compound & case & theory & remark & shift in adsorption energy vs. the clean surface (positive if weaker) [eV] \\
\hline
NbBr5 adsorbed on Si-terminated NbSi2(10-12) precovered with 5.2 I per nm² & 1.53 nm² cell & r2SCAN+rVV10//rev-vdW-DF2 & the same calculation in rev-vdW-DF2 missed its lab check on clean surfaces; an adsorbed state may be short-lived; it may split as it lands; it binds differently on the clean surface & 1.97 \\
Ru(CO)$_{4}$/RuAl(100) (Al termination, CO precoverage 7.4 nm⁻²) & 1.07 nm² of surface per periodic cell & r2SCAN+rVV10//rev-vdW-DF2 & the same calculation in rev-vdW-DF2 missed its lab check on clean surfaces; an adsorbed state may be short-lived; it may split as it lands & 0.41 \\
N$_{2}$H$_{4}$ on Ir(111) with 1.9 hfac nm⁻² preadsorbed & 1.61 nm² cell, hfac: hexafluoroacetylacetonate & r2SCAN+rVV10//rev-vdW-DF2 & the same calculation in rev-vdW-DF2 missed its lab check on clean surfaces; the clean surface's cell may differ in width & -0.80 \\
MoO2Br2 adsorbed on Si-terminated Mo3Si(110) precovered with 14.8 H per nm² & 1.35 nm² cell & optB88-vdW//rev-vdW-DF2 & the same calculation in rev-vdW-DF2 missed its lab check on clean surfaces; the layer rearranges into a higher form than its reference, and a lower one may exist; it may split as it lands & 0.47 \\
SiH(CH3)3 adsorbed on Mo(110) precovered with 2.9 (CH3)3CN per nm² & 1.75 nm² cell & RPBE//rev-vdW-DF2 & the same calculation in rev-vdW-DF2 missed its lab check on clean surfaces; an adsorbed state may be short-lived; it may split as it lands; the clean surface's cell may differ in width & 0.00 \\
SiH$_{3}$CH$_{3}$ on CH$_{3}$-precovered (7.6 nm⁻²) Ni-terminated δ-Ni$_{2}$Si(100), b<a<c & 1.05 nm² of surface per periodic cell & RPBE//rev-vdW-DF2 & the same calculation in rev-vdW-DF2 missed its lab check on clean surfaces; it may split as it lands; it binds differently on the clean surface & 1.17 \\
SiH3CH3 adsorbed on Si-terminated NiSi2(111) precovered with 15.6 Ni per nm² & 1.15 nm² cell & r2SCAN+rVV10//rev-vdW-DF2 & the same calculation in rev-vdW-DF2 missed its lab check on clean surfaces; it binds differently on the clean surface & -1.69 \\
NH$_{2}$ adsorbed on a Ru(0001) slab already carrying 1.9 Me-amd per nm² & 1.59 nm² cell, Me-amd: N,N'-dimethylacetamidinate & r2SCAN+rVV10//rev-vdW-DF2 & the same calculation in rev-vdW-DF2 missed its lab check on clean surfaces; the clean surface's cell may differ in width & 0.26 \\
Al(CH$_{3}$)$_{2}$Cl_ad on the CoAl(110) facet terminated by both Al and Co and already bearing CO at a surface density of 6.6 nm⁻² & 0.91 nm² of surface per periodic cell & optB88-vdW//rev-vdW-DF2 & the same calculation in rev-vdW-DF2 missed its lab check on clean surfaces; an adsorbed state may be short-lived; it may split as it lands; it binds differently on the clean surface & 0.38 \\
IrF$_{6}$ adsorbed on Si-terminated IrSi(011) (b < a < c) precovered with 19.1 Ir nm⁻² & 1.57 nm² of surface per periodic cell & RPBE//rev-vdW-DF2 & the same calculation in rev-vdW-DF2 missed its lab check on clean surfaces; it may split as it lands; it binds differently on the clean surface & 2.46 \\
Ta(CH$_{3}$)$_{3}$Cl$_{2}$ adsorbed on the Al-terminated Al$_{3}$Ta(110) surface pre-covered by 17.9 Ta nm⁻² & 1.4 nm² of surface per periodic cell & optB88-vdW//rev-vdW-DF2 & the same calculation in rev-vdW-DF2 missed its lab check on clean surfaces; it may split as it lands; it binds differently on the clean surface & -4.68 \\
Co(CH$_{2}$CHCH$_{2}$)(CO)$_{3}$ adsorbed on the Si-terminated CoSi$_{2}$(111) surface pre-covered by 6.1 Co nm⁻² & 1.49 nm² of surface per periodic cell & rev-vdW-DF2 & this method missed its lab check on clean surfaces; a bond is so stretched that an adsorbate may be little more than its pieces; it binds differently on the clean surface & -2.22 \\
Ni(CH2CHCH2)2 adsorbed on Al/Ni-terminated NiAl(110) precovered with 6.4 CH3 per nm² & 0.94 nm² cell & optB88-vdW//rev-vdW-DF2 & the same calculation in rev-vdW-DF2 missed its lab check on clean surfaces; it binds differently on the clean surface & 0.20 \\
AlI$_{3}$ adsorbed on the Al-terminated Al$_{3}$Ti(110) surface pre-covered by 15.0 F nm⁻² & 1.4 nm² of surface per periodic cell & rev-vdW-DF2 & this method missed its lab check on clean surfaces; the surface itself rearranges; it may split as it lands; an adsorbed state may be short-lived; the layer has a lower arrangement that the search missed; may include a further rebuilding of the surface; it binds differently on the clean surface & 1.29 \\
adsorbed OH on Rh(111) (cyclopentadienyl precoverage 1.9 nm⁻²) & 1.57 nm² of surface per periodic cell & r2SCAN+rVV10//rev-vdW-DF2 & the same calculation in rev-vdW-DF2 missed its lab check on clean surfaces; the slab's lower magnetic state isn't used; the clean surface's cell may differ in width & 0.05 \\
SiHI2 adsorbed on Si-terminated tetragonal MoSi2(112) precovered with 6.5 Br per nm² & 1.24 nm² cell & r2SCAN+rVV10//rev-vdW-DF2 & the same calculation in rev-vdW-DF2 missed its lab check on clean surfaces; the surface itself rearranges; the layer rearranges into a higher form than its reference, and a lower one may exist; an adsorbed state may be short-lived; the layer has a lower arrangement that the search missed & 1.16 \\
SiH2I2 adsorbed on Si-terminated MnP-type RhSi(011) (axes b < a < c) precovered with 4.4 CH2CHCH2 per nm² & 1.58 nm² of surface per periodic cell & RPBE//rev-vdW-DF2 & the same calculation in rev-vdW-DF2 missed its lab check on clean surfaces; an adsorbed state may be short-lived; it may split as it lands; it binds differently on the clean surface & -0.04 \\
SiH$_{3}$CH$_{3}$ on Ni/Si-terminated NiSi(111) in the presence of preadsorbed chlorine (6.9 × 10¹⁴ atoms/cm²) & 1.16 nm² of surface per periodic cell & r2SCAN+rVV10//rev-vdW-DF2 & the same calculation in rev-vdW-DF2 missed its lab check on clean surfaces; it binds differently on the clean surface & -0.08 \\
WO$_{2}$Cl$_{2}$ at Si-terminated WSi$_{2}$(112) (tetragonal polymorph) precovered by 4.0 N(CH$_{3}$)$_{2}$ per nm² & 1.24 nm² of surface per periodic cell & optB88-vdW//rev-vdW-DF2 & the same calculation in rev-vdW-DF2 missed its lab check on clean surfaces; the surface itself rearranges; the layer rearranges into a higher form than its reference, and a lower one may exist; it may split as it lands & 1.36 \\
adsorbed SiH$_{3}$SiHSiH$_{3}$ on iPr-amd-precovered (1.3 nm⁻²) Co/Si-terminated CoSi(100) & 1.56 nm² cell, iPr-amd: N,N'-diisopropylacetamidinate & rev-vdW-DF2 & this method missed its lab check on clean surfaces; the clean surface's cell may differ in width & 0.87 \\
TiCl$_{4}$/C54-TiSi$_{2}$(111) (Si termination, H precoverage 17.6 nm⁻²) & 1.36 nm² of surface per periodic cell & RPBE//rev-vdW-DF2 & the same calculation in rev-vdW-DF2 missed its lab check on clean surfaces; the surface itself rearranges; the layer has a lower arrangement that the search missed; the search may have missed a lower arrangement of the layer; may include a further rebuilding of the surface; it binds differently on the clean surface & -0.30 \\
AlI$_{3}$_ad on the RhAl(110) facet terminated by both Al and Rh and already bearing CH$_{2}$CHCH$_{2}$ at a surface density of 3.0 nm⁻² & 1.01 nm² of surface per periodic cell & r2SCAN+rVV10//rev-vdW-DF2 & the same calculation in rev-vdW-DF2 missed its lab check on clean surfaces; an adsorbed state may be short-lived; it may split as it lands & 0.68 \\